DFT results

As measured, Ni2Si (Pnma) has a work function of 4.9 eV.
Task: estimate the optB88-vdW//rev-vdW-DF2 result for the (012) surface of Ni2Si (space group Pnma) (outer planes as cut: Ni/Ni/Si/Si at depths of 0.0/0.1/0.3/0.5 Å, axes: 5.0 × 3.7 × 7.0 Å) (remark: not checked against measurements).
Answer: vacuum work function 5.0 eV

Q: What does r2SCAN+rVV10 on rescaled PBEsol geometries give for the (7 -1 1)-oriented surface of Al (space group Fm-3m) (miscut from (100), without reconstruction) (remark: not checked against measurements)?
A: The vacuum work function is 4.3 eV.

Task: estimate the RPBE result for Ru(0001) with Pt in a quarter of its top layer (remark: the added element's arrangement is assumed).
Answer: vacuum work function 4.9 eV

Q: What does RPBE on rescaled PBEsol geometries give for the (221) surface of CoSi₂ (fluorite structure, unreconstructed, vicinal to (111), terraces terminated by a complete Si-Co-Si trilayer, third most stable edge termination in PBEsol at mid-range chemical potentials, lowest-coordinated atom 4-fold Co, Si deficit of 1 per period relative to bulk plus terraces) (remark: not checked against measurements)?
A: The vacuum work function is 4.5 eV.

Q: What does LDA on rescaled PBEsol geometries give for the (3 2 -1)-oriented surface of Mo (space group Im-3m) (miscut from (110), without reconstruction) (remark: not checked against measurements)?
A: The vacuum work function is 4.5 eV.

Q: What does LDA on rescaled PBEsol geometries give for the (5 -1 1)-oriented surface of NiAl (space group Pm-3m) (unreconstructed, vicinal to Al-ended (100), second lowest-energy edge termination in PBEsol at midway chemical potentials, whose least coordinated atom is Al with 6 neighbours, stoichiometric) (remark: not checked against measurements)?
A: The vacuum work function is 4.1 eV.

When WSi2 (I4/mmm) is measured, the work function is 4.7 eV (300 K).
Q: What does rev-vdW-DF2 give for the (001) surface of WSi2 (space group I4/mmm) (outer planes as cut: Si/W/Si/Si at depths of 0.0/1.3/2.6/3.9 Å, axes: 3.2 × 3.2 × 7.9 Å) (remark: not checked against measurements)?
A: The vacuum work function is 4.7 eV.

Q: What does RPBE give for Rh(111) with Ge in a quarter of its top layer (remark: the added element's arrangement is assumed)?
A: The vacuum work function is 4.7 eV.

Task: estimate the RPBE result for the Cl/Cu(111) adsorption system (θ_Cl = 1/4 ML) (remark: the added element's arrangement is assumed).
Answer: vacuum work function 5.3 eV

Q: What does rev-vdW-DF2 give for the (10-11) surface of WAl5 (space group P6322) (outer planes as cut: Al/Al/W/Al at depths of 0.0/0.3/0.6/1.0 Å) (remark: not checked against measurements)?
A: The vacuum work function is 4.3 eV.

In the lab, TiSi2 (Fddd) shows a work function of 4 eV (approximate mid-value of reported values).
Task: estimate the rev-vdW-DF2 result for the (011) surface of TiSi₂ (space group Fddd) (outer planes as cut: Si2/Si2/Ti2/Si2 at depths of 0.0/1.0/2.0/3.0 Å, axes: 4.8 × 8.3 × 8.5 Å) (remark: not checked against measurements).
Answer: vacuum work function 5.0 eV

Q: What does r2SCAN+rVV10 give for TiN(111), with a full layer of O in the places of the next N (remark: an idealized termination)?
A: The vacuum work function is 5.6 eV.

Measurements on Pt2Si (I4/mmm) find a work function of 5.6 eV (approximate mid-value of reported values).
Q: What does r²SCAN give for the (100) surface of Pt₂Si (space group I4/mmm) (bulk cleaved between atomic layers separated by 1.97 Å, 15.8 Å slab with Pt and Si in each outermost layer, after relaxation in the 1×1 in-plane cell)?
A: The vacuum work function is 5.3 eV.

Task: estimate the r2SCAN+rVV10 result for Mn/W(110) surface alloy with 0.25 ML Mn in the top layer (remark: the added element's arrangement is assumed).
Answer: vacuum work function 4.9 eV

Task: estimate the r2SCAN+rVV10//rev-vdW-DF2 result for the (101) surface of HfSi (space group Pnma) (outer planes as cut: Hf/HfSi/Si/Si at depths of 0.0/1.1/1.5/2.3 Å, axes: 6.9 × 3.8 × 5.2 Å) (remark: not checked against measurements).
Answer: vacuum work function 3.4 eV

As measured, PtSi (Pnma) has a work function of 5.4 eV (300 K).
Task: estimate the optB88-vdW//rev-vdW-DF2 result for the (201) surface of PtSi (space group Pnma) (outer planes as cut: Pt/Si/Pt/Pt at depths of 0.0/0.2/0.3/1.3 Å, axes: 5.7 × 3.6 × 6.0 Å) (remark: not checked against measurements).
Answer: vacuum work function 5.3 eV